Within Stillinger-Weber (force field), HgZn4SeTe4 (space group P1, no. 1) is found to have a S-wave velocity of the polycrystalline material of 1.877 km/s and a Debye temperature Θ_D from the average sound velocity of 205.9 K. Within DFT (PBEsol), Pt4Ti3Si4 (space group Immm, no. 71) is found to have a S-wave velocity of the polycrystalline material of 2.806 km/s and a Debye temperature Θ_D from the average sound velocity of 379.8 K.